DFT results

According to r2SCAN + SOC, NaBaCrCl6 in P312 has an orbital moments (spins along [1 0 −0.02], Cr) of -0.018 μB and an orbital moments (spins along [120], Cr) of -0.018 μB.
At the r2SCAN level, CaBeOsO5 in C2/c shows a field gradient Vzz (Os) of 10.7 ×10²¹ V/m², a field gradient's asymmetry (Os) of 0.85, a quadrupole coupling size (Os) of 222 MHz and a highest NQR line (Os) of 124 MHz.
According to HSE06 + SOC, electrons in Ba3SrCa2W2O12 in P1 has a highest power factor over relaxation time (900 K) of 47 ×10¹⁰ W/(m K² s).
At the r2SCAN level, tetragonal AuHf2Mo in P4/mmm, No. 123 shows a field gradient Vzz (Au) of -24.9 ×10²¹ V/m², a field gradient's asymmetry (Au) of 0.00, a quadrupole coupling size (Au) of 330 MHz and a highest NQR line (Au) of 165 MHz.